First-principles data

r2SCAN meta-GGA run on Sc5TiAl4 (P4/mmm, tetragonal) finished: average Bader volume of Sc = 13.0 Å³, average Bader volume of Ti = 25.6 Å³, average Bader volume of Al = 26.5 Å³
r2SCAN meta-GGA run on Sr2LaIn3 (Cmmm, orthorhombic) finished: average Bader volume of Sr = 21.6 Å³, average Bader volume of La = 27.2 Å³, average Bader volume of In = 41.6 Å³
r2SCAN+U run on CsNa2MoF6 (P21/c) finished: average Bader volume of Cs = 35.7 Å³, average Bader volume of Na = 9.0 Å³, average Bader volume of Mo = 13.2 Å³, average Bader volume of F = 16.7 Å³
r2SCAN meta-GGA run on Pd7Pt3Cu2 (P2/m, monoclinic) finished: average Bader volume of Pd = 14.7 Å³, average Bader volume of Pt = 17.0 Å³, average Bader volume of Cu = 11.3 Å³
r2SCAN+rVV10 run on Y6RhTe2 (P-62m, hexagonal) finished: average Bader volume of Y = 20.5 Å³, average Bader volume of Rh = 36.2 Å³, average Bader volume of Te = 39.4 Å³
r2SCAN+rVV10 run on CsTlThCl6 (P-31c, trigonal) finished: average Bader volume of Cs = 40.9 Å³, average Bader volume of Tl = 33.8 Å³, average Bader volume of Th = 20.1 Å³, average Bader volume of Cl = 34.9 Å³
r2SCAN meta-GGA run on ordered Cs0.5Rb1.5CdGe (Pm, monoclinic) finished: average Bader volume of Cs = 42.0 Å³, average Bader volume of Rb = 33.1 Å³, average Bader volume of Cd = 36.9 Å³, average Bader volume of Ge = 46.4 Å³
r2SCAN meta-GGA run on Ca2RhCuIn (Imm2, orthorhombic) finished: average Bader volume of Ca = 14.7 Å³, average Bader volume of Rh = 29.6 Å³, average Bader volume of Cu = 22.6 Å³, average Bader volume of In = 28.6 Å³
r2SCAN meta-GGA run on VCo4Ga5 (P4/mmm, tetragonal) finished: average Bader volume of V = 12.4 Å³, average Bader volume of Co = 11.9 Å³, average Bader volume of Ga = 12.5 Å³
r2SCAN meta-GGA run on Sc12Ni6Sn (Im-3, cubic) finished: average Bader volume of Sc = 14.1 Å³, average Bader volume of Ni = 24.5 Å³, average Bader volume of Sn = 42.2 Å³
r2SCAN meta-GGA run on MnAl (Pmma) finished: average Bader volume of Mn = 15.7 Å³, average Bader volume of Al = 12.2 Å³
r2SCAN+rVV10 run on Sr2PdSi (R3m) finished: average Bader volume of Sr = 36.4 Å³, average Bader volume of Pd = 28.8 Å³, average Bader volume of Si = 29.2 Å³
r2SCAN meta-GGA run on IrPd5 (P-6m2, hexagonal) finished: average Bader volume of Ir = 15.4 Å³, average Bader volume of Pd = 14.8 Å³
r2SCAN+rVV10 run on CsCuCm2S4 (Cmcm, orthorhombic) finished: average Bader volume of Cs = 33.0 Å³, average Bader volume of Cu = 13.5 Å³, mean Bader volume per curium atom = 19.8 Å³, average Bader volume of S = 28.3 Å³
r2SCAN meta-GGA run on KPO3NH3 (P21/c, monoclinic) finished: average Bader volume of K = 19.8 Å³, average Bader volume of P = 3.2 Å³, average Bader volume of O = 18.6 Å³, average Bader volume of N = 14.8 Å³, average Bader volume of H = 2.4 Å³
r2SCAN meta-GGA run on CaAu(SeO3)2 (C2/c, monoclinic) finished: average Bader volume of Ca = 12.3 Å³, average Bader volume of Au = 21.4 Å³, average Bader volume of Se = 14.7 Å³, average Bader volume of O = 15.1 Å³